Simulation summary

crystal & space group & functional & signed inversion gap at the r2SCAN level (positive if normal, negative if inverted) [eV] \\
\hline
CaSb$_4$Te$_7$ & P$\bar{3}$m1 & r2SCAN with spin-orbit coupling & 0.03 \\
HgGaSbTe & R3m & r2SCAN with spin-orbit coupling & -0.09 \\